Simulation summary

1. tetragonal PdTi2ZrO (I4/mcm): r2SCAN shear modulus 63 GPa, Young's modulus 169 GPa
2. LiMgAs (F-43m): r²SCAN+rVV10 shear modulus 41 GPa, Young's modulus 98 GPa